DFT results

[r²SCAN] K2NiF4-type Ba2PbO4 (0 0 1): ionization energy = 4.06 eV
[r²SCAN] Hf5 Sc1 Si4 (P4/m): largest atomic moment = 0.16 μB, magnetisation = 0.05 T, size of the spin polarisation at Fermi level = 0.00 %
[r²SCAN] ZnAs2 (P43212): formation energy = -0.22 eV/atom; vs experimental value: ZnAs2 (P21/c): formation enthalpy -10 kcal/mol (298 K)
[r²SCAN+rVV10] La1 O4 Sb1 (P21/c): volume = 14.5 Å³/atom
[r²SCAN] Ga2 Mn1 (2 1 0) (P4/mmm) (remark: perhaps lowered by a distortion): surface energy = 1.12 J/m2
[HSE06] InAlP2 (I-42d): complexity factor of the holes in HSE06 = 1.8, hole mass in HSE06, in the lightest direction = 0.61 mₑ, hole mass in HSE06, in the heaviest direction = 0.68 mₑ, least vertical distance from the holes' band to the next, near its edge, in HSE06 = 0.01 eV, assured complexity factor of the holes in HSE06 = 1.8, assured density-of-states mass of the holes in HSE06 = 0.96 mₑ
[r²SCAN] Al2 Ca1 Zn2 (1 1 2) (I4/mmm): work function = 3.86 eV
[PET-MAD, by classical dynamics at 300 K] La1 Zn11 (I41/amd), temperature: 1200: linear thermal expansion at 300 K in dynamics under a universal potential = 21.8 10⁻⁶/K